{"compound": "a free-standing (001) film of 8 cation layers cut from tetragonal (P42/nmc) Hf0.5Zr0.5O2", "system": "indexed on a 3.6 × 3.6 × 5.2 Å cell, Hf and Zr in alternate planes, with 2 × (O replaced by 2 F) on each face per 26 Å² cell", "method": "r2SCAN on r2SCAN+rVV10 geometries", "remark": "not checked against measurements; the film left that phase as it relaxed, and what it became depends on the search", "excess energy per surface area (mean of both faces, relative to the crystal and free HF and H2O at 0 K) [J/m²]": -1.376, "energy relative to the bulk monoclinic (P21/c) phase and free HF and H2O at 0 K [meV per cation]": -161.5, "energy change from the bare film (per O replaced by 2 F, taking up HF and giving off H2O, negative if favorable) [eV]": -2.243, "magnitude of the difference between its faces' vacuum levels [eV]": 0.00}
{"compound": "freestanding HfO₂ membrane with (111) faces and 5 cation layers, derived from the polar oIII polymorph (Pca2_1)", "system": "polar axis [001], Cl-substituted surfaces, 1 O per 45 Å² on each face exchanged for 2 Cl apiece", "method": "r2SCAN+rVV10", "remark": "not checked against measurements; includes the effect of the field from its faces' net charge", "excess energy per surface area (mean of both faces, relative to the crystal and free HCl and H2O at 0 K) [J/m²]": 1.077, "energy relative to the bulk monoclinic (P21/c) phase and free HCl and H2O at 0 K [meV per cation]": 346.8, "energy change from the bare film (per O replaced by 2 Cl, taking up HCl and giving off H2O, negative if favorable) [eV]": -1.923}
{"compound": "a free-standing (001) film of 6 cation layers cut from polar orthorhombic (Pca21) ZrO2", "system": "polar axis c, with 2 HF taken up on each face per 27 Å² cell, faces named by its polarization as cut", "method": "r2SCAN on r2SCAN+rVV10 geometries", "remark": "not checked against measurements; the film left that phase as it relaxed, and what it became depends on the search", "excess energy per surface area (mean of both faces, relative to the crystal and free HF at 0 K) [J/m²]": -1.130, "energy relative to the bulk monoclinic (P21/c) phase and free HF at 0 K [meV per cation]": -263.9}
{"compound": "a free-standing (100) film of 2 cation layers cut from body-centred tetragonal (P42/mnm) AlN", "system": "indexed on a 5.3 × 5.3 × 3.1 Å cell, bare", "method": "one-shot HSE06 on r2SCAN+rVV10 orbitals and geometries", "remark": "not checked against measurements; the film left that phase as it relaxed, and what it became depends on the search", "excess energy per surface area (mean of both faces, relative to the crystal) [J/m²]": 1.346, "energy relative to the bulk wurtzite (P63mc) phase [meV per cation]": 752.9}